crystal  functional  remark  result
Pm-3m Pd3Sn(110) on F-43m BAs(110)  r2SCAN+rVV10  this method failed a lab check: work of separation  work of separation W_sep 2.31 J/m²
a-Zr0.9Hf0.1O2–MoTe2 monolayer interface  dielectric-dependent PBE0  a learned potential made the glass; this method failed its lab check  computed gate dielectric bandgap 5.576 eV
InAs(110) on a CsPbCl3(100) substrate  r2SCAN+rVV10  -  work of separation W_sep 0.42 J/m²; minimum atom–atom distance between film and substrate 2.55 Å; dipole potential step across the interface 0.80 eV
hexagonal CdSe(10-10)/Na2Se(111) heterojunction  r2SCAN+rVV10 with HSE06 band edges  -  band offset VBM(film) − VBM(substrate) 0.48 eV; band offset CBM(film) − CBM(substrate) -1.01 eV